{"formula": "NpI3", "sg": "P63/m", "case": "(0001) surface, 9.1 Å film", "xc": "DFT (PBEsol)", "remark": "not the ground state", "mean NN distance [angstrom]": 3.126, "height difference between the highest and lowest nuclei in the film [angstrom]": 11.32, "separation of the closest pair of atoms [angstrom]": 3.125}
{"formula": "monoclinic CuRbO2", "sg": "C2/c", "case": "(100) slab, 6.4 Å film", "xc": "DFT (r2SCAN)", "mean NN distance [angstrom]": 2.075, "height difference between the highest and lowest nuclei in the film [angstrom]": 4.484, "separation of the closest pair of atoms [angstrom]": 1.818}